Simulation summary

| Crystal | Space group | System | Method | Lowest optical phonon at the zone centre (negative if imaginary) [cm⁻¹] |
|---|---|---|---|---|
| α-NiS | - | (0001) plane strained biaxially by +1.2% | DFT (PBEsol) | 74.82 |
| ZnPbS2 | R-3m | - | DFT (PBEsol) | 31.81 |
| Al3As2Sb | P3m1 | - | DFT (PBEsol) | 35.48 |
| Ti2LaKO6 | Amm2 | - | DFT (PBE) | 58.99 |